Relaxed structures from a DFT study of interstitial Ta at the 1/2⟨111⟩ screw dislocation in Ta (Im-3m)

They can include metastable forms and reference structures, such as a clean host or a free molecule. Learned potentials proposed many of the starting structures, and made any amorphous part.

The defect in the dipole's cell (Ta406), relaxed in PBEsol with the first 210 atoms held:
406
Lattice="20.1175 -20.9409 1.3583 20.1175 20.9409 -1.3583 0 0 8.5265" pbc="T T T"
Ta 20.804 17.443 -1.094
Ta 27.516 10.471 -0.531
Ta 15.443 8.143 -0.408
Ta 23.479 8.151 -0.363
Ta 23.48 12.792 -0.355
Ta 19.458 5.823 -0.274
Ta 19.456 10.471 -0.34
Ta 6.075 5.815 -0.018
Ta 15.485 -1.178 0.117
Ta 10.098 3.543 0.249
Ta 4.705 -1.177 0.336
Ta 11.452 -3.509 0.509
Ta 14.115 5.815 0.529
Ta 26.17 12.791 0.496
Ta 11.443 -8.153 0.598
Ta 18.118 8.146 0.607
Ta 22.138 10.472 0.596
Ta 8.746 1.156 0.714
Ta 4.737 3.485 0.741
Ta 22.138 15.115 0.682
Ta 18.129 3.491 0.756
Ta 7.401 -5.836 0.891
Ta 14.124 1.143 0.868
Ta 18.154 -1.172 1.024
Ta 8.749 5.826 1.104
Ta 18.167 -15.114 1.217
Ta 18.168 -5.827 1.238
Ta 3.366 -3.504 1.169
Ta 7.351 -1.213 1.179
Ta 22.187 -12.796 1.279
Ta 18.167 -10.471 1.303
Ta 14.141 -3.52 1.258
Ta 14.135 -8.151 1.41
Ta 12.771 8.145 1.365
Ta 3.385 1.16 1.489
Ta 12.771 3.489 1.484
Ta 24.824 10.471 1.48
Ta 10.094 -10.47 1.628
Ta 10.095 -5.832 1.634
Ta 10.096 -1.192 1.639
Ta 16.785 5.818 1.579
Ta 20.797 8.15 1.568
Ta 20.796 12.794 1.581
Ta 24.825 15.109 1.56
Ta 20.804 17.443 1.748
Ta 16.803 1.158 1.829
Ta 20.829 -19.777 1.908
Ta 7.421 3.49 1.853
Ta 6.049 -3.521 2.023
Ta 20.845 -15.119 2.147
Ta 16.823 -3.507 2.117
Ta 12.84 -1.213 2.105
Ta 20.849 -10.471 2.239
Ta 11.442 5.825 2.249
Ta 16.825 -12.791 2.253
Ta 24.862 -12.799 2.291
Ta 16.826 -8.151 2.261
Ta 2.035 -1.172 2.281
Ta 27.516 10.471 2.311
Ta 12.789 -10.47 2.43
Ta 12.789 -5.837 2.379
Ta 6.066 1.143 2.444
Ta 15.443 8.143 2.435
Ta 23.479 8.151 2.48
Ta 19.456 10.471 2.502
Ta 23.48 12.792 2.488
Ta 11.444 1.152 2.59
Ta 15.453 3.483 2.594
Ta 19.458 5.823 2.568
Ta 8.746 -8.153 2.663
Ta 8.739 -3.509 2.764
Ta 6.075 5.815 2.825
Ta 15.485 -1.178 2.959
Ta 23.519 -15.124 3.134
Ta 10.098 3.543 3.091
Ta 19.509 -12.793 3.16
Ta 19.508 -8.149 3.173
Ta 15.482 -5.833 3.197
Ta 4.705 -1.177 3.178
Ta 15.481 -10.47 3.261
Ta 26.17 12.791 3.339
Ta 11.443 -8.153 3.44
Ta 11.452 -3.509 3.352
Ta 14.115 5.815 3.371
Ta 18.118 8.146 3.449
Ta 22.138 10.472 3.438
Ta 22.138 15.115 3.524
Ta 8.746 1.156 3.556
Ta 4.737 3.485 3.583
Ta 18.129 3.491 3.598
Ta 7.401 -5.836 3.733
Ta 14.124 1.143 3.71
Ta 22.175 -17.45 3.944
Ta 18.154 -1.172 3.866
Ta 8.749 5.826 3.946
Ta 3.366 -3.504 4.011
Ta 7.351 -1.213 4.021
Ta 18.167 -15.114 4.059
Ta 22.187 -12.796 4.121
Ta 18.167 -10.471 4.145
Ta 18.168 -5.827 4.08
Ta 14.141 -3.52 4.1
Ta 12.771 8.145 4.207
Ta 14.135 -8.151 4.252
Ta 3.385 1.16 4.331
Ta 12.771 3.489 4.326
Ta 24.824 10.471 4.322
Ta 16.785 5.818 4.422
Ta 20.797 8.15 4.41
Ta 20.796 12.794 4.423
Ta 24.825 15.109 4.402
Ta 10.094 -10.47 4.47
Ta 10.095 -5.832 4.476
Ta 10.096 -1.192 4.481
Ta 20.804 17.443 4.59
Ta 16.803 1.158 4.671
Ta 7.421 3.49 4.695
Ta 20.829 -19.777 4.751
Ta 6.049 -3.521 4.865
Ta 12.84 -1.213 4.947
Ta 20.845 -15.119 4.989
Ta 16.823 -3.507 4.959
Ta 16.824 -12.791 5.095
Ta 24.862 -12.799 5.134
Ta 20.849 -10.471 5.081
Ta 16.826 -8.151 5.103
Ta 2.035 -1.172 5.123
Ta 11.441 5.825 5.091
Ta 12.789 -5.837 5.221
Ta 27.516 10.471 5.153
Ta 12.789 -10.47 5.272
Ta 6.066 1.143 5.286
Ta 15.443 8.143 5.277
Ta 23.479 8.151 5.322
Ta 19.456 10.471 5.344
Ta 23.48 12.792 5.33
Ta 11.444 1.152 5.432
Ta 15.453 3.483 5.436
Ta 19.458 5.823 5.41
Ta 8.746 -8.153 5.505
Ta 8.739 -3.509 5.606
Ta 6.075 5.815 5.667
Ta 15.485 -1.178 5.801
Ta 10.098 3.543 5.934
Ta 23.519 -15.124 5.976
Ta 19.509 -12.793 6.002
Ta 19.508 -8.149 6.015
Ta 15.482 -5.833 6.039
Ta 4.705 -1.177 6.02
Ta 15.481 -10.47 6.103
Ta 11.452 -3.509 6.194
Ta 14.115 5.815 6.213
Ta 26.17 12.791 6.181
Ta 11.443 -8.153 6.282
Ta 18.118 8.146 6.291
Ta 22.138 10.472 6.28
Ta 8.746 1.156 6.398
Ta 4.736 3.485 6.425
Ta 18.129 3.491 6.441
Ta 22.138 15.115 6.365
Ta 7.401 -5.836 6.575
Ta 14.124 1.143 6.553
Ta 18.154 -1.172 6.708
Ta 22.175 -17.45 6.786
Ta 8.749 5.826 6.788
Ta 18.167 -15.114 6.901
Ta 18.168 -5.827 6.922
Ta 3.366 -3.504 6.854
Ta 14.141 -3.52 6.942
Ta 7.351 -1.213 6.863
Ta 22.187 -12.796 6.963
Ta 18.167 -10.471 6.987
Ta 12.771 8.145 7.049
Ta 14.135 -8.151 7.094
Ta 3.385 1.16 7.173
Ta 12.771 3.489 7.168
Ta 24.824 10.471 7.163
Ta 24.825 15.109 7.244
Ta 10.094 -10.47 7.313
Ta 10.095 -5.832 7.318
Ta 10.096 -1.192 7.323
Ta 16.785 5.818 7.263
Ta 20.797 8.15 7.252
Ta 20.796 12.794 7.264
Ta 16.803 1.158 7.513
Ta 7.421 3.49 7.536
Ta 20.829 -19.777 7.593
Ta 6.049 -3.521 7.707
Ta 20.845 -15.119 7.831
Ta 16.823 -3.507 7.802
Ta 12.839 -1.213 7.789
Ta 16.824 -12.791 7.938
Ta 20.849 -10.471 7.924
Ta 16.826 -8.151 7.946
Ta 11.442 5.825 7.933
Ta 24.862 -12.799 7.976
Ta 2.035 -1.172 7.965
Ta 12.789 -10.47 8.114
Ta 12.789 -5.837 8.063
Ta 6.066 1.143 8.128
Ta 8.746 -8.153 8.347
Ta 11.444 1.152 8.274
Ta 15.453 3.483 8.277
Ta 8.739 -3.509 8.448
Ta 23.519 -15.124 8.819
Ta 19.508 -12.793 8.845
Ta 15.481 -10.47 8.946
Ta 19.508 -8.149 8.858
Ta 15.482 -5.833 8.882
Ta 22.175 -17.45 9.629
Ta 11.435 10.438 -0.597
Ta 15.468 12.787 -0.391
Ta 19.469 15.12 -0.242
Ta 19.46 1.162 -0.07
Ta 34.265 3.535 -0.127
Ta 19.485 19.78 -0.002
Ta 30.213 1.164 0.247
Ta 30.216 5.846 0.255
Ta 10.093 8.134 0.267
Ta 36.937 -1.153 0.425
Ta 27.521 -8.189 0.549
Ta 27.518 -3.581 0.466
Ta 26.177 8.168 0.487
Ta 14.116 10.461 0.471
Ta 18.129 12.793 0.624
Ta 32.981 1.266 0.71
Ta 26.066 3.663 0.676
Ta 22.122 5.84 0.661
Ta 31.599 -5.926 0.8
Ta 18.141 17.45 0.806
Ta 22.113 1.179 0.86
Ta 26.184 -1.129 0.955
Ta 32.909 5.848 1.002
Ta 22.174 -3.495 1.128
Ta 35.59 -3.497 1.172
Ta 22.183 -8.144 1.292
Ta 28.87 8.164 1.297
Ta 14.138 -12.786 1.399
Ta 26.188 -10.481 1.433
Ta 26.178 -5.844 1.39
Ta 31.765 -1.071 1.435
Ta 28.875 3.533 1.366
Ta 12.792 12.766 1.372
Ta 16.788 10.467 1.513
Ta 30.217 -8.207 1.648
Ta 35.625 1.201 1.569
Ta 24.799 5.881 1.56
Ta 16.8 15.122 1.616
Ta 20.786 3.505 1.707
Ta 30.333 -3.703 1.822
Ta 24.775 1.183 1.758
Ta 34.267 -5.839 1.93
Ta 20.823 -1.172 1.948
Ta 31.586 3.532 1.962
Ta 16.834 -17.428 2.089
Ta 24.857 -3.478 2.128
Ta 31.565 8.162 2.075
Ta 20.846 -5.823 2.172
Ta 28.843 -1.141 2.191
Ta 11.432 10.447 2.245
Ta 24.848 -8.15 2.313
Ta 34.335 -1.128 2.355
Ta 27.527 5.857 2.355
Ta 28.869 -10.494 2.511
Ta 28.855 -5.912 2.53
Ta 38.285 1.183 2.464
Ta 15.466 12.789 2.452
Ta 27.443 1.235 2.634
Ta 23.457 3.52 2.617
Ta 19.468 15.118 2.599
Ta 34.274 3.537 2.721
Ta 19.468 1.161 2.771
Ta 19.486 19.78 2.841
Ta 23.482 -1.158 2.875
Ta 19.508 -17.438 2.995
Ta 19.502 -3.503 3.027
Ta 32.96 -3.501 2.962
Ta 30.241 1.215 3.05
Ta 30.221 5.847 3.096
Ta 10.091 8.131 3.107
Ta 15.486 -15.102 3.179
Ta 23.521 -10.472 3.23
Ta 23.525 -5.814 3.165
Ta 27.525 -3.529 3.295
Ta 36.951 -1.151 3.269
Ta 26.175 8.162 3.329
Ta 14.124 10.446 3.309
Ta 27.529 -12.805 3.366
Ta 27.52 -8.168 3.396
Ta 26.146 3.552 3.489
Ta 22.129 5.834 3.502
Ta 18.133 12.792 3.465
Ta 31.579 -5.875 3.625
Ta 32.977 1.223 3.562
Ta 22.128 1.173 3.696
Ta 18.146 17.45 3.65
Ta 26.132 -1.128 3.785
Ta 32.916 5.848 3.845
Ta 22.174 -3.499 3.97
Ta 35.602 -3.485 4.03
Ta 22.185 -8.145 4.135
Ta 28.868 8.162 4.14
Ta 14.138 -12.784 4.241
Ta 26.19 -5.826 4.227
Ta 31.617 -1.127 4.166
Ta 28.868 3.554 4.194
Ta 12.821 12.707 4.196
Ta 26.191 -10.478 4.273
Ta 35.624 1.19 4.409
Ta 24.816 5.854 4.387
Ta 16.791 10.469 4.358
Ta 30.211 -8.193 4.485
Ta 30.215 -3.575 4.512
Ta 20.787 3.505 4.544
Ta 16.804 15.12 4.461
Ta 24.76 1.214 4.587
Ta 34.265 -5.829 4.77
Ta 20.806 -1.174 4.788
Ta 28.823 -1.094 4.822
Ta 31.591 3.542 4.8
Ta 16.838 -17.424 4.934
Ta 31.563 8.158 4.918
Ta 20.844 -5.826 5.012
Ta 24.859 -3.493 4.976
Ta 11.428 10.434 5.089
Ta 24.852 -8.145 5.159
Ta 34.286 -1.136 5.188
Ta 27.518 5.869 5.197
Ta 28.867 -10.499 5.349
Ta 28.848 -5.875 5.35
Ta 38.283 1.18 5.308
Ta 15.474 12.786 5.298
Ta 27.406 1.343 5.389
Ta 19.467 15.119 5.442
Ta 23.44 3.537 5.453
Ta 19.461 1.162 5.611
Ta 34.274 3.532 5.558
Ta 23.425 -1.148 5.71
Ta 19.483 19.778 5.683
Ta 19.509 -17.438 5.838
Ta 32.932 -3.503 5.77
Ta 30.298 1.259 5.825
Ta 19.499 -3.506 5.87
Ta 30.212 5.847 5.949
Ta 10.093 8.129 5.949
Ta 15.487 -15.103 6.023
Ta 23.523 -5.817 6.008
Ta 23.519 -10.473 6.072
Ta 27.568 -3.445 6.134
Ta 36.941 -1.159 6.112
Ta 27.528 -12.806 6.208
Ta 27.518 -8.18 6.231
Ta 26.172 8.168 6.172
Ta 14.118 10.454 6.158
Ta 26.112 3.591 6.313
Ta 22.122 5.843 6.344
Ta 18.132 12.789 6.306
Ta 31.676 -6.067 6.417
Ta 32.999 1.218 6.403
Ta 22.103 1.191 6.544
Ta 18.137 17.45 6.492
Ta 25.946 -1.112 6.571
Ta 32.909 5.842 6.689
Ta 22.167 -3.501 6.817
Ta 35.592 -3.491 6.869
Ta 31.625 -1.136 6.911
Ta 22.185 -8.147 6.977
Ta 28.866 3.537 7.036
Ta 28.867 8.167 6.983
Ta 14.137 -12.786 7.085
Ta 26.188 -10.479 7.114
Ta 26.198 -5.816 7.054
Ta 12.801 12.752 7.066
Ta 30.412 -4.037 7.182
Ta 24.812 5.862 7.224
Ta 16.792 10.463 7.199
Ta 30.198 -8.231 7.336
Ta 28.355 -0.373 7.3
Ta 35.622 1.185 7.255
Ta 16.808 15.116 7.3
Ta 24.709 1.235 7.424
Ta 20.779 3.509 7.389
Ta 34.288 -5.831 7.629
Ta 20.811 -1.172 7.639
Ta 31.561 3.513 7.655
Ta 16.832 -17.429 7.775
Ta 24.845 -3.49 7.819
Ta 31.563 8.159 7.759
Ta 20.844 -5.824 7.855
Ta 24.853 -8.143 7.996
Ta 34.273 -1.141 8.017
Ta 27.532 5.875 8.03
Ta 38.284 1.178 8.149
Ta 28.868 -10.505 8.193
Ta 28.841 -5.948 8.23
Ta 23.421 3.534 8.294
Ta 27.25 1.543 8.424
Ta 29.712 -2.046 8.472
Ta 32.885 -3.469 8.636
Ta 23.478 -1.152 8.58
Ta 19.507 -17.44 8.679
Ta 19.495 -3.503 8.711
Ta 23.519 -5.816 8.846
Ta 15.486 -15.102 8.864
Ta 23.52 -10.471 8.913
Ta 27.528 -12.807 9.052

The defect in the dipole's cell (Ta406), relaxed in PBEsol with the first 222 atoms held:
406
Lattice="20.1175 -20.9409 1.3583 20.1175 20.9409 -1.3583 0 0 8.5265" pbc="T T T"
Ta 20.804 17.443 -1.094
Ta 11.43 10.471 -0.601
Ta 15.443 8.143 -0.408
Ta 15.443 12.799 -0.393
Ta 23.48 12.792 -0.355
Ta 19.456 10.471 -0.34
Ta 19.46 15.12 -0.248
Ta 6.075 5.815 -0.018
Ta 19.476 19.778 -0.01
Ta 15.485 -1.178 0.117
Ta 10.098 3.543 0.249
Ta 4.705 -1.177 0.336
Ta 10.095 8.146 0.263
Ta 11.452 -3.509 0.509
Ta 14.115 5.815 0.529
Ta 14.104 10.471 0.475
Ta 26.17 12.791 0.496
Ta 11.443 -8.153 0.598
Ta 18.118 8.146 0.607
Ta 18.118 12.797 0.62
Ta 8.746 1.156 0.714
Ta 4.737 3.485 0.741
Ta 22.138 15.115 0.682
Ta 18.13 17.451 0.797
Ta 7.401 -5.836 0.891
Ta 14.124 1.143 0.868
Ta 8.749 5.826 1.104
Ta 18.167 -15.114 1.217
Ta 18.168 -5.827 1.238
Ta 3.366 -3.504 1.169
Ta 7.351 -1.213 1.179
Ta 22.187 -12.796 1.279
Ta 18.167 -10.471 1.303
Ta 14.141 -3.52 1.258
Ta 26.201 -10.47 1.424
Ta 14.135 -8.151 1.41
Ta 12.771 8.145 1.365
Ta 3.385 1.16 1.489
Ta 12.771 3.489 1.484
Ta 16.779 10.472 1.513
Ta 10.095 -5.832 1.634
Ta 10.096 -1.192 1.639
Ta 16.785 5.818 1.579
Ta 20.796 12.794 1.581
Ta 16.786 15.125 1.607
Ta 24.825 15.109 1.56
Ta 20.804 17.443 1.748
Ta 20.829 -19.777 1.908
Ta 7.421 3.49 1.853
Ta 6.049 -3.521 2.023
Ta 20.845 -15.119 2.147
Ta 16.823 -3.507 2.117
Ta 12.84 -1.213 2.105
Ta 20.849 -10.471 2.239
Ta 11.442 5.825 2.249
Ta 11.43 10.471 2.241
Ta 16.825 -12.791 2.253
Ta 24.862 -12.799 2.291
Ta 16.826 -8.151 2.261
Ta 2.035 -1.172 2.281
Ta 12.789 -5.837 2.379
Ta 6.066 1.143 2.444
Ta 15.443 8.143 2.435
Ta 15.443 12.799 2.449
Ta 28.875 -10.47 2.5
Ta 19.456 10.471 2.502
Ta 23.48 12.792 2.488
Ta 11.444 1.152 2.59
Ta 15.453 3.483 2.594
Ta 19.46 15.12 2.594
Ta 8.746 -8.153 2.663
Ta 8.739 -3.509 2.764
Ta 6.075 5.815 2.825
Ta 19.476 19.778 2.833
Ta 19.501 -17.442 2.993
Ta 15.485 -1.178 2.959
Ta 23.519 -15.124 3.134
Ta 10.098 3.543 3.091
Ta 10.095 8.146 3.105
Ta 19.509 -12.793 3.16
Ta 23.526 -10.471 3.228
Ta 19.508 -8.149 3.173
Ta 15.482 -5.833 3.197
Ta 4.705 -1.177 3.178
Ta 15.481 -10.47 3.261
Ta 14.104 10.471 3.317
Ta 26.17 12.791 3.339
Ta 27.534 -12.796 3.361
Ta 11.443 -8.153 3.44
Ta 11.452 -3.509 3.352
Ta 14.115 5.815 3.371
Ta 18.118 8.146 3.449
Ta 18.118 12.796 3.462
Ta 22.138 15.115 3.524
Ta 8.746 1.156 3.556
Ta 4.737 3.485 3.583
Ta 18.13 17.451 3.639
Ta 7.401 -5.836 3.733
Ta 14.124 1.143 3.71
Ta 22.175 -17.45 3.944
Ta 8.749 5.826 3.946
Ta 3.366 -3.504 4.011
Ta 7.351 -1.213 4.021
Ta 18.167 -15.114 4.059
Ta 22.187 -12.796 4.121
Ta 18.167 -10.471 4.145
Ta 18.168 -5.827 4.08
Ta 14.141 -3.52 4.1
Ta 12.771 8.145 4.207
Ta 26.201 -10.47 4.266
Ta 14.135 -8.151 4.252
Ta 3.385 1.16 4.331
Ta 12.771 3.489 4.326
Ta 16.785 5.818 4.422
Ta 16.779 10.472 4.355
Ta 20.796 12.794 4.423
Ta 16.786 15.125 4.449
Ta 24.825 15.109 4.402
Ta 10.095 -5.832 4.476
Ta 10.096 -1.192 4.481
Ta 20.804 17.443 4.59
Ta 7.421 3.49 4.695
Ta 20.829 -19.777 4.751
Ta 6.049 -3.521 4.865
Ta 12.84 -1.213 4.947
Ta 20.845 -15.119 4.989
Ta 16.823 -3.507 4.959
Ta 16.824 -12.791 5.095
Ta 24.862 -12.799 5.134
Ta 20.849 -10.471 5.081
Ta 16.826 -8.151 5.103
Ta 2.035 -1.172 5.123
Ta 11.441 5.825 5.091
Ta 11.43 10.471 5.083
Ta 12.789 -5.837 5.221
Ta 28.875 -10.47 5.342
Ta 6.066 1.143 5.286
Ta 15.443 8.143 5.277
Ta 19.456 10.471 5.344
Ta 15.443 12.799 5.292
Ta 23.48 12.792 5.33
Ta 11.444 1.152 5.432
Ta 15.453 3.483 5.436
Ta 19.46 15.12 5.436
Ta 8.746 -8.153 5.505
Ta 8.739 -3.509 5.606
Ta 6.075 5.815 5.667
Ta 19.476 19.778 5.675
Ta 19.501 -17.442 5.835
Ta 15.485 -1.178 5.801
Ta 10.098 3.543 5.934
Ta 10.094 8.146 5.947
Ta 23.519 -15.124 5.976
Ta 19.509 -12.793 6.002
Ta 19.508 -8.149 6.015
Ta 15.482 -5.833 6.039
Ta 4.705 -1.177 6.02
Ta 15.481 -10.47 6.103
Ta 23.526 -10.471 6.07
Ta 27.534 -12.796 6.204
Ta 11.452 -3.509 6.194
Ta 14.115 5.815 6.213
Ta 14.104 10.471 6.159
Ta 26.17 12.791 6.181
Ta 11.443 -8.153 6.282
Ta 18.118 8.146 6.291
Ta 18.118 12.796 6.304
Ta 8.746 1.156 6.398
Ta 4.736 3.485 6.425
Ta 22.138 15.115 6.365
Ta 18.13 17.451 6.481
Ta 7.401 -5.836 6.575
Ta 14.124 1.143 6.553
Ta 22.175 -17.45 6.786
Ta 8.749 5.826 6.788
Ta 18.167 -15.114 6.901
Ta 18.168 -5.827 6.922
Ta 3.366 -3.504 6.854
Ta 14.141 -3.52 6.942
Ta 7.351 -1.213 6.863
Ta 22.187 -12.796 6.963
Ta 18.167 -10.471 6.987
Ta 12.771 8.145 7.049
Ta 26.201 -10.47 7.108
Ta 14.135 -8.151 7.094
Ta 3.385 1.16 7.173
Ta 12.771 3.489 7.168
Ta 16.779 10.472 7.197
Ta 24.825 15.109 7.244
Ta 10.095 -5.832 7.318
Ta 10.096 -1.192 7.323
Ta 16.785 5.818 7.263
Ta 20.796 12.794 7.264
Ta 16.786 15.125 7.291
Ta 7.421 3.49 7.536
Ta 20.829 -19.777 7.593
Ta 6.049 -3.521 7.707
Ta 20.845 -15.119 7.831
Ta 16.823 -3.507 7.802
Ta 12.839 -1.213 7.789
Ta 16.824 -12.791 7.938
Ta 20.849 -10.471 7.924
Ta 16.826 -8.151 7.946
Ta 11.442 5.825 7.933
Ta 24.862 -12.799 7.976
Ta 2.035 -1.172 7.965
Ta 12.789 -5.837 8.063
Ta 6.066 1.143 8.128
Ta 28.875 -10.47 8.185
Ta 8.746 -8.153 8.347
Ta 11.444 1.152 8.274
Ta 15.453 3.483 8.277
Ta 8.739 -3.509 8.448
Ta 19.501 -17.442 8.678
Ta 23.519 -15.124 8.819
Ta 19.508 -12.793 8.845
Ta 15.481 -10.47 8.946
Ta 23.526 -10.471 8.913
Ta 19.508 -8.149 8.858
Ta 15.482 -5.833 8.882
Ta 27.534 -12.796 9.046
Ta 22.175 -17.45 9.629
Ta 27.514 10.478 -0.543
Ta 23.466 8.155 -0.364
Ta 19.45 5.825 -0.271
Ta 23.438 3.515 -0.202
Ta 34.281 3.515 -0.13
Ta 19.464 1.161 -0.049
Ta 23.44 -1.174 0.106
Ta 30.233 5.868 0.249
Ta 27.081 0.522 0.319
Ta 30.25 1.105 0.298
Ta 27.557 -3.583 0.432
Ta 36.927 -1.166 0.412
Ta 27.538 -8.166 0.539
Ta 26.151 8.164 0.482
Ta 22.133 10.478 0.594
Ta 32.982 1.2 0.734
Ta 26.06 3.462 0.705
Ta 22.114 5.831 0.669
Ta 31.565 -5.833 0.795
Ta 18.12 3.49 0.762
Ta 22.115 1.165 0.896
Ta 18.145 -1.175 1.034
Ta 32.929 5.842 0.975
Ta 22.136 -3.512 1.169
Ta 35.574 -3.491 1.161
Ta 31.574 -1.179 1.233
Ta 22.182 -8.157 1.301
Ta 25.992 -1.524 1.282
Ta 28.85 8.16 1.261
Ta 14.154 -12.78 1.38
Ta 26.198 -5.875 1.389
Ta 28.842 3.508 1.415
Ta 12.776 12.792 1.38
Ta 24.792 5.841 1.548
Ta 24.817 10.473 1.477
Ta 10.088 -10.458 1.605
Ta 30.219 -8.153 1.637
Ta 30.215 -3.575 1.649
Ta 35.608 1.169 1.566
Ta 20.789 8.156 1.569
Ta 20.776 3.497 1.724
Ta 16.796 1.157 1.835
Ta 34.235 -5.82 1.917
Ta 24.735 1.125 1.872
Ta 20.803 -1.175 1.988
Ta 31.579 3.506 1.955
Ta 31.574 8.174 2.005
Ta 16.832 -17.443 2.088
Ta 20.832 -5.831 2.184
Ta 24.781 -3.637 2.25
Ta 28.847 -1.209 2.185
Ta 24.861 -8.165 2.319
Ta 34.252 -1.151 2.311
Ta 27.489 5.838 2.337
Ta 27.506 10.47 2.299
Ta 12.792 -10.462 2.401
Ta 28.872 -5.851 2.505
Ta 38.274 1.168 2.459
Ta 23.467 8.155 2.477
Ta 23.444 3.51 2.642
Ta 19.449 5.827 2.573
Ta 34.266 3.509 2.711
Ta 19.455 1.16 2.793
Ta 27.434 1.161 2.82
Ta 32.889 -3.499 2.892
Ta 19.485 -3.506 3.044
Ta 23.449 -1.2 2.983
Ta 30.232 5.861 2.996
Ta 30.235 1.164 3.101
Ta 15.486 -15.116 3.176
Ta 23.495 -5.867 3.202
Ta 27.526 -3.535 3.287
Ta 36.925 -1.165 3.255
Ta 26.149 8.156 3.32
Ta 27.539 -8.164 3.384
Ta 22.133 10.474 3.435
Ta 26.11 3.53 3.494
Ta 22.12 5.834 3.507
Ta 31.564 -5.836 3.64
Ta 32.965 1.201 3.568
Ta 18.121 3.492 3.606
Ta 22.12 1.174 3.744
Ta 32.95 5.852 3.808
Ta 18.144 -1.174 3.876
Ta 22.147 -3.512 4.024
Ta 35.574 -3.489 4.004
Ta 26.135 -1.218 4.001
Ta 22.178 -8.161 4.149
Ta 31.572 -1.161 4.072
Ta 28.861 8.197 4.089
Ta 14.156 -12.78 4.217
Ta 26.189 -5.85 4.238
Ta 28.856 3.504 4.151
Ta 12.774 12.795 4.222
Ta 24.817 10.481 4.316
Ta 10.087 -10.45 4.442
Ta 35.614 1.172 4.406
Ta 24.785 5.843 4.385
Ta 20.787 8.154 4.41
Ta 30.215 -8.15 4.48
Ta 30.208 -3.559 4.487
Ta 20.783 3.505 4.563
Ta 16.799 1.158 4.678
Ta 24.758 1.171 4.678
Ta 34.235 -5.817 4.758
Ta 20.814 -1.167 4.83
Ta 31.615 3.531 4.768
Ta 31.686 8.343 4.8
Ta 16.833 -17.441 4.928
Ta 20.837 -5.83 5.031
Ta 28.867 -1.181 4.997
Ta 24.832 -3.525 5.056
Ta 27.499 5.921 5.134
Ta 27.508 10.481 5.145
Ta 12.823 -10.413 5.228
Ta 24.86 -8.157 5.163
Ta 34.25 -1.149 5.157
Ta 28.867 -5.833 5.341
Ta 38.278 1.169 5.302
Ta 23.466 8.167 5.317
Ta 19.447 5.826 5.415
Ta 27.414 1.135 5.489
Ta 23.431 3.515 5.479
Ta 34.285 3.514 5.546
Ta 19.46 1.166 5.633
Ta 32.889 -3.498 5.736
Ta 30.514 6.264 5.676
Ta 23.469 -1.173 5.819
Ta 19.493 -3.503 5.885
Ta 30.266 1.21 5.899
Ta 15.506 -15.11 6.011
Ta 23.51 -5.837 6.037
Ta 27.528 -3.52 6.127
Ta 36.927 -1.162 6.097
Ta 27.537 -8.152 6.222
Ta 26.153 8.167 6.17
Ta 26.123 3.615 6.277
Ta 22.135 10.477 6.278
Ta 32.98 1.204 6.404
Ta 18.117 3.492 6.447
Ta 22.118 5.84 6.35
Ta 31.564 -5.832 6.479
Ta 22.116 1.167 6.584
Ta 29.298 4.339 6.617
Ta 18.144 -1.172 6.715
Ta 33.005 5.838 6.683
Ta 35.575 -3.488 6.845
Ta 26.141 -1.192 6.765
Ta 22.153 -3.506 6.864
Ta 31.576 -1.155 6.901
Ta 22.182 -8.154 6.989
Ta 28.832 8.167 6.979
Ta 14.191 -12.776 7.072
Ta 26.187 -5.847 7.078
Ta 12.776 12.794 7.065
Ta 35.61 1.167 7.25
Ta 24.782 5.851 7.234
Ta 24.822 10.472 7.158
Ta 10.079 -10.435 7.306
Ta 30.22 -8.153 7.32
Ta 30.214 -3.567 7.325
Ta 20.79 8.155 7.252
Ta 20.784 3.501 7.407
Ta 16.796 1.157 7.519
Ta 24.771 1.226 7.476
Ta 34.237 -5.817 7.601
Ta 28.184 2.383 7.627
Ta 20.804 -1.179 7.674
Ta 31.623 3.477 7.668
Ta 31.583 8.181 7.738
Ta 16.833 -17.445 7.769
Ta 28.889 -1.175 7.814
Ta 20.833 -5.833 7.872
Ta 24.834 -3.524 7.863
Ta 24.858 -8.163 8.003
Ta 34.253 -1.156 7.996
Ta 12.799 -10.453 8.104
Ta 38.276 1.168 8.143
Ta 27.428 5.813 8.084
Ta 28.869 -5.851 8.182
Ta 32.89 -3.5 8.576
Ta 19.486 -3.51 8.729
Ta 15.506 -15.108 8.86
Ta 23.506 -5.844 8.867
